Simulation summary

Calculations on a (001)-oriented surface of rutile germanium(IV) oxide in P42/mnm (5.8 Å film) with LDA yield an E_vac − E_VBM of 8.3 eV.
Calculations on the neutral point defect Se_{S} (next to 3 Mo) in TiMoS2Se2 in P3m1 (24-atom cell, from the pure elements) with rVV10 yield an E_form of 0.5 eV.
With r2SCAN, we obtain for the point defect Cd_{Ga} in ordered CuGa0.5Al0.5O2 in P-3m1 (1 in 4) a total spin moment per cell of 1 μB and a maximum site-projected spin moment of 0.109 μB.
With SevenNet-0 (machine-learned potential), we obtain for ordered Hf1.5Zr0.5MoN3 in R3 a mean atomic volume of 11 Å^3/atom.